According to DFT (r2SCAN), a Ga atom (bonded to 4 O; 3.58 Å from the defect) at an O vacancy holding two H (charge +2; as one H on metal and a hydroxyl; the missing O was bonded to 2 Ga and 1 Zn; nearest metals Zn at 1.7 Å, Ga at 1.8 Å, Ga at 3.1 Å, Ga at 3.3 Å and Ga at 3.3 Å) in non-crystalline Ga-Zn oxide of metal composition Ga:Zn = 2:1 (remark: such values missed their lab check; a learned potential made the glass; includes a lasting rearrangement of the glass) has a gallium-71 quadrupolar coupling C_Q of -15.1 MHz and a quadrupole asymmetry parameter η of 0.44.

At the HSE06 on r2SCAN geometries level, a Ga atom (bonded to 4 O; 3.64 Å from the defect) at an O vacancy holding two H (charge 0; as two H on metals; the missing O was bonded to 3 Ga; nearest metals Ga at 1.9 Å, Ga at 2.3 Å, Ga at 2.7 Å, Ga at 3.0 Å and Ga at 3.3 Å) in non-crystalline In-Ga oxide of metal composition In:Ga = 1:2 (remark: such values missed their lab check; a learned potential made the glass; includes a lasting rearrangement of the glass) shows a gallium-71 quadrupolar coupling C_Q of -12.3 MHz.

According to HSE06 on r2SCAN geometries, a Ga atom (neighbours O at 1.85, 1.88, 1.92, 1.94 and 2.23 Å; nearest metal Zn at 2.91 Å; 2.34 Å from the defect) at an O vacancy (charge +2; the missing O was bonded to 2 In and 1 Ga; nearest metals Ga at 2.3 Å, In at 2.5 Å, Zn at 2.6 Å, In at 2.9 Å and Zn at 3.2 Å) in amorphous InGaZnO4 (cooled at 3 K/ps) (remark: such values missed their lab check; a learned potential made the glass; includes a lasting rearrangement of the glass) has a gallium-71 quadrupolar coupling C_Q of -29.8 MHz and a quadrupole asymmetry parameter η of 0.46.

According to LAK on r2SCAN geometries, a Ga atom (with a share of the trapped electrons; neighbours O at 1.92, 1.93, 1.97 and 2.11 Å; nearest metal Ga at 2.50 Å; 1.78 Å from the defect) at an O vacancy holding one H (charge -1; as H on metal; the missing O was bonded to 3 Ga; nearest metals Ga at 1.8 Å, Ga at 1.8 Å, Ga at 2.0 Å, Ga at 3.3 Å and Ga at 3.6 Å) in non-crystalline In-Ga oxide of metal composition In:Ga = 1:5 (remark: such values missed their lab check; a learned potential made the glass; metals trap two of the electrons, and in HSE06 such forms are almost never as stable as charge +1) has a gallium-71 quadrupolar coupling C_Q of 23.7 MHz and a quadrupole asymmetry parameter η of 0.78.

According to LAK on r2SCAN geometries, a Ga atom (neighbours O at 1.80, 1.84, 1.84 and 1.94 Å; nearest metal Ga at 3.29 Å; 2.43 Å from the defect) at interstitial H (charge +1; as a hydroxyl; nearest metals Ga at 2.4 Å, In at 2.6 Å, In at 2.7 Å, In at 3.4 Å and In at 3.6 Å) in amorphous In-Ga oxide (In:Ga = 3:1) (remark: such values missed their lab check; a learned potential made the glass) has a gallium-71 quadrupolar coupling C_Q of 22.8 MHz and a quadrupole asymmetry parameter η of 0.87.

According to DFT (r2SCAN), a Ga atom (with a share of the trapped electrons; neighbours O at 1.90, 1.91, 2.13 and 2.14 Å; nearest metal Ga at 2.38 Å; 4.44 Å from the defect) at interstitial H (charge -1; as a hydroxyl; nearest metals Ga at 2.3 Å, Ga at 2.4 Å, Ga at 2.6 Å, Ga at 2.7 Å and Zn at 3.1 Å) in amorphous Ga-Zn oxide (Ga:Zn = 5:1) (remark: such values missed their lab check; a learned potential made the glass; metals trap two of the electrons) has a gallium-71 quadrupolar coupling C_Q of -30.9 MHz and a quadrupole asymmetry parameter η of 0.34.

According to HSE06 on r2SCAN geometries, a Ga atom (bonded to 4 O; 3.14 Å from the defect) at an O vacancy holding two H (charge 0; as two H on metals; the missing O was bonded to 2 Ga and 1 Zn; nearest metals Ga at 1.8 Å, Zn at 2.0 Å, Zn at 3.0 Å, Zn at 3.1 Å and Ga at 3.2 Å) in non-crystalline Ga-Zn oxide of metal composition Ga:Zn = 1:1 (remark: such values missed their lab check; a learned potential made the glass; includes a lasting rearrangement of the glass) has a gallium-71 quadrupolar coupling C_Q of 18.8 MHz.

According to LAK on r2SCAN geometries, a Ga atom (bonded to 4 O; 2.84 Å from the defect) at an O vacancy holding two H (charge 0; as two H on metals; the missing O was bonded to 1 In, 1 Ga and 1 Zn; nearest metals Ga at 1.8 Å, Zn at 1.9 Å, In at 2.2 Å, Ga at 3.2 Å and Ga at 3.5 Å) in amorphous In-Ga-Zn-O (In:Ga:Zn = 3:2:1) (remark: such values missed their lab check; a learned potential made the glass) has a gallium-71 quadrupolar coupling C_Q of 20.4 MHz.

According to LAK on r2SCAN geometries, a Ga atom (bonded to 4 O at 1.82 to 1.93 Å) in amorphous In-Ga-Zn-O (In:Ga:Zn = 2:3:1) (quenched structure 3, no defects) (remark: such values missed their lab check; a learned potential made the glass) has a gallium-71 quadrupolar coupling C_Q of 20.4 MHz.

According to HSE06 on r2SCAN geometries, a Ga atom (neighbours O at 1.80, 1.84, 1.88 and 1.90 Å; nearest metal Ga at 2.87 Å; 1.88 Å from the defect) at an O vacancy (charge +2; the missing O was bonded to 2 Ga and 1 Zn; nearest metals Ga at 1.9 Å, Zn at 2.1 Å, Ga at 2.6 Å, Ga at 3.4 Å and Ga at 3.4 Å) in amorphous In-Ga-Zn-O (In:Ga:Zn = 1:4:1) (remark: such values missed their lab check; a learned potential made the glass; includes a lasting rearrangement of the glass) has a gallium-71 quadrupolar coupling C_Q of 28.4 MHz and a quadrupole asymmetry parameter η of 0.44.

According to DFT (r2SCAN), a Ga atom (bonded to 4 O; 3.67 Å from the defect) at interstitial H (charge +1; as a hydroxyl; nearest metals Ga at 2.3 Å, Ga at 2.5 Å, In at 2.7 Å, In at 2.8 Å and Ga at 3.3 Å) in amorphous In-Ga oxide (In:Ga = 1:1) (remark: such values missed their lab check; a learned potential made the glass; includes a lasting rearrangement of the glass) has a gallium-71 quadrupolar coupling C_Q of 21.0 MHz and a quadrupole asymmetry parameter η of 0.69.

According to HSE06 on r2SCAN geometries, a Ga atom (bonded to 4 O; 2.66 Å from the defect) at an O vacancy holding two H (charge 0; as two H on metals; the missing O was bonded to 3 Ga; nearest metals Ga at 1.9 Å, Ga at 2.2 Å, Ga at 2.6 Å, Ga at 2.7 Å and Ga at 2.9 Å) in amorphous Ga2O3 (a-Ga2O3) (remark: such values missed their lab check; a learned potential made the glass) has a gallium-71 quadrupolar coupling C_Q of -10.7 MHz.

At the DFT (r2SCAN) level, a Ga atom (with a share of the trapped electrons; neighbours O at 1.85, 1.95 and 1.95 Å; nearest metal Ga at 2.46 Å; 6.24 Å from the defect) at interstitial H (charge -1; as a hydroxyl; nearest metals In at 2.7 Å, In at 2.9 Å, Ga at 3.1 Å, Ga at 3.2 Å and In at 3.2 Å) in amorphous In-Ga-Zn-O (In:Ga:Zn = 1:2:1) (remark: such values missed their lab check; a learned potential made the glass; metals trap two of the electrons, and in HSE06 such forms are almost never as stable as charge +1; includes a lasting rearrangement of the glass) shows a gallium-71 quadrupolar coupling C_Q of -24.8 MHz and a quadrupole asymmetry parameter η of 0.78.

According to LAK on r2SCAN geometries, a Ga atom (bonded to 4 O at 1.84 to 1.87 Å) in non-crystalline In-Ga oxide of metal composition In:Ga = 2:1 (quenched structure 8, no defects) (remark: such values missed their lab check; a learned potential made the glass) has a gallium-71 quadrupolar coupling C_Q of -2.7 MHz.

According to LAK on r2SCAN geometries, a Ga atom (bonded to 4 O; 2.98 Å from the defect) at interstitial H (charge +1; as a hydroxyl; nearest metals Zn at 2.4 Å, In at 2.5 Å, Zn at 2.7 Å, In at 2.7 Å and Ga at 3.0 Å) in amorphous In-Ga-Zn oxide (In:Ga:Zn = 2:1:3) (remark: such values missed their lab check; a learned potential made the glass; includes a lasting rearrangement of the glass) has a gallium-71 quadrupolar coupling C_Q of -9.7 MHz.

According to r2SCAN with semicore states, a Ga atom (bonded to 4 O at 1.83 to 1.91 Å) (the higher in coupling of 2 such) in amorphous In-Ga-Zn-O (In:Ga:Zn = 1:3:6) (quenched structure 5, no defects) (remark: such values missed their lab check; a learned potential made the glass) has a gallium-71 quadrupolar coupling C_Q of 15.1 MHz.